monoclinic BiBeCl₅ (P2₁/c) by r²SCAN+rVV10 => net magnetic moment μ 0.00 Bohr magnetons per atom
tetragonal LaIr₂SnSi (P4/nmm) by r²SCAN => ρ 11.46 g/cm³, formation energy ΔE_cp relative to the most competing phases 2 meV per atom, cohesive energy (E_coh) 6.15 eV/atom, density of states at the Fermi level 0.43 per eV per atom
AcAuSn (P63mc) by r²SCAN+rVV10 => V/N 28.5 Å3/atom
Ba(CN)2 (Pnma) by r²SCAN => net magnetic moment μ 0.00 Bohr magnetons per atom
Rb2Ni(PO4)(OH) (Cc) by r²SCAN (remark: the magnetic order is undecided) => largest atomic magnetic moment 1.62 μB, magnetic polarization J 0.15 T, energy change from FM to the most stable non-FM ordering 0.0 meV per magnetic atom
cubic Cs₂HgTcBr₆ (Fm3̄m) by r²SCAN => net magnetic moment μ 0.00 Bohr magnetons per atom
orthorhombic KBaSb (Pnma) by GGA-PBE => V/N 43.8 Å3/atom
monoclinic RbTaO₂(SeO₄) (P2₁/m) by r²SCAN => ρ 4.84 g/cm³, formation energy ΔE_cp relative to the most competing phases 51 meV per atom, cohesive energy (E_coh) 5.04 eV/atom
tetragonal LuOCl (P4/nmm) by r²SCAN+rVV10 => ρ 7.93 g/cm³, formation energy ΔE_cp relative to the most competing phases 49 meV per atom, cohesive energy (E_coh) 6.32 eV/atom
rhombohedral NaZn₂InS₄ (R3̄m) by r²SCAN+rVV10 => ρ 4.09 g/cm³, formation energy ΔE_cp relative to the most competing phases 29 meV per atom, cohesive energy (E_coh) 3.45 eV/atom
CrBrCl (C2/c) by r²SCAN+U => V/N 26.1 Å3/atom
L21 Rh₂HfIn by r²SCAN => E_f -0.85 eV/atom
cubic Nb₂VRe (Fm3̄m) by r²SCAN => shear modulus 77.9 GPa, Young's modulus E 208 GPa
monoclinic Sc₂ClF₅ (Pm) by r²SCAN+rVV10 => net magnetic moment μ 0.00 Bohr magnetons per atom
monoclinic Na₂ZnSiO₄ (Pc) by r²SCAN => ρ 3.39 g/cm³, formation energy ΔE_cp relative to the most competing phases -19 meV per atom, cohesive energy (E_coh) 4.80 eV/atom; vs measured: density = 3.4 g/cm³ (single crystal)
tetragonal BaAl₂Se₄ (P4/nbm) by a fit to the RPA's screening (on r²SCAN's bands) => inverse screening length 1.19 Å⁻¹